| formula | symmetry | system | method | remark | result |
|---|---|---|---|---|---|
| wurtzite GaN | P63mc | Be on Ga's site next to interstitial H, charge 0, atom: Be with 3 N at 1.70 Å, part of the defect | HSE06 ΔSCF on r²SCAN geometries | such values missed their lab check, which had only other elements | Be 1s binding energy minus that of beryllium substituting for gallium in charge state -1 0.81 eV |
| breaking of the H–O bond of surface-bound OH, giving H* and O*, on Rh(111) predosed to 9.9 O per nm² | - | 1.01 nm² cell | r²SCAN+rVV10//rev-vdW-DF2 | the same calculation in rev-vdW-DF2 missed its lab check on clean surfaces' barriers; the layer rearranges into a higher form than its reference, and a lower one may exist; the search may have missed a lower arrangement of the layer; the slab's lower magnetic state isn't used | activation energy of the reverse reaction from the separately adsorbed products 0.93 eV |
| amorphous TiO2 network | - | reaction Ti-O + HCl → Ti-Cl + H-O of one molecule with one Ti-O bond, at one 1.92 Å bond picked for a low transition state, with the attacked Ti bonded to 5 O, and the leaving O to 3 Ti at angles of 101° and 131° to the bond | r²SCAN+rVV10 | this method missed its lab check on reaction energies; a learned potential made the glass; other bonds change too; the search is unsure in glasses with a metal; the attacked bond doesn't fully break | Gibbs free energy of reaction at 25 °C with each gas at 1 bar 0.58 eV; Gibbs free energy of reaction at 400 °C with each gas at 1 bar 1.17 eV; Gibbs free energy of reaction at 900 °C with each gas at 1 bar 1.94 eV |
| near-interface Zn_Al in an a-Al2O3/a-In3GaZn2O8 stack | - | 0.3 Å into the amorphous Al2O3 from interface 1, at a site bonded to 4 O | DFT (r2SCAN) | one site in one model; the glass itself may hold the carrier; the same calculation in HSE06 missed its lab check | 0/-1 CTL referenced to the VBM of amorphous In3GaZn2O8 0.26 eV |
| reaction Ir(cod)(Cp)* → Ir(cyclo[CCHCHCHCH])(cod)* + H* on Ir(111) precovered with 5.6 CO per nm² | - | 1.61 nm² cell, cod: 1,5-cyclooctadiene | rev-vdW-DF2 | this method missed its lab check on clean surfaces' barriers; the barrier may be too low, as DFT didn't follow the whole path | intrinsic activation energy of the surface step, from the adsorbed reactant 0.00 eV; ΔΔE_TS (covered − clean, each vs. gas phase) 0.09 eV |
| corundum (Al2O3) | - | Hf at the Al position next to an Al vacancy defect, charge -1, spin 1/2, about C1 symmetry, nucleus: O with 4 Al at 1.86 to 2.02 Å, 2.5 Å from the atom with the most spin | DD-PBE0 on HSE06 geometries | - | ¹⁷O hyperfine coupling (Axx + Ayy + Azz)/3 -16.9 MHz; anisotropic ¹⁷O hyperfine coupling constant b (A∥ = a + 2b) -15.6 MHz; net spin within the atom's Voronoi cell 0.085 electrons |
| amorphous InZnO_x (In/Zn = 1/3) | - | Zn atom (bonded to 4 O; 3.47 Å from the defect) at interstitial H (charge +1; as a hydroxyl; nearest metals Zn at 2.3 Å, Zn at 2.4 Å, Zn at 2.5 Å, Zn at 2.8 Å and In at 3.3 Å) | HSE06 on r²SCAN geometries | such values missed their lab check; a learned potential made the glass; includes a lasting rearrangement of the glass | ⁶⁷Zn quadrupole coupling constant (C_Q) 26.4 MHz |
| V_O near the a-Y2O3/a-SiO2 interface | - | 5.3 Å into the amorphous Y2O3 from interface 1, at a site bonded to 3 Y | DFT (r2SCAN) | one site in one model; a lower structure may be missing; the same calculation in HSE06 missed its lab check | effective correlation energy U_eff at charge state +1 0.61 eV |
| CHf | Fm-3m | bound F–vacancy pair, with the vacancy on the Hf site, | RPBE on rescaled r²SCAN geometries | not checked against measurements; the lone vacancy reconstructs, with host C displaced off the lattice sites | base-10 logarithm of the number of vacancies per host atom needed to bind half of the fluorine atoms at 100 °C -68.7; base-10 logarithm of the number of vacancies per host atom needed to bind half of the fluorine atoms at 400 °C -37.6; base-10 logarithm of the number of vacancies per host atom needed to bind half of the fluorine atoms at 800 °C -23.3 |
| GaInO4Zn | R3m | Nb at the In position, ordered model, charge +2, no free-carrier scattering, 1e20 defects/cm³ | r²SCAN + T-matrix and Boltzmann transport | this method missed its lab check on dopants that give free carriers; the defect's scattering is probably a little low; the change in the bonds probably reaches beyond the atoms calculated; the real, disordered material conducts heat much less well | average phonon-defect scattering rate at 1 THz 0.37 ns⁻¹; average phonon-defect scattering rate at 1.5 THz 2.6 ns⁻¹ |
| HfO2/SiO2/(110) Si heterostructure | - | O atom (bonded to 4 Hf at 2.03 to 2.77 Å; 2.6 Å from the defect's centre; 1.1 Å into the amorphous HfO2 from the SiO2/HfO2 interface nearest the channel's upper face) at an O vacancy (charge 0; 1.5 Å into the amorphous HfO2 from the SiO2/HfO2 interface nearest the channel's upper face) in a stack | hybrid DFT (HSE06) | one small model of the interface | IAO atomic charge of oxygen in the electronic ground state -0.78 e |
| bare (111)-oriented platinum surface | - | Cl atom (bonded to 3 Pt of the surface) of the adsorbed product of the step MoOCl4 → MoOCl3* + Cl*, coverage 0.94 per nm² | PBEsol ΔSCF on r²SCAN+rVV10 geometries | not checked against measurements; the program warned about the relaxation's electronic state; the product may have lower forms | Cl 2p3/2 binding energy shift relative to Cl bonded to Mo in gas-phase MoOCl4 (work function of the adsorbate-free surface added) -1.45 eV |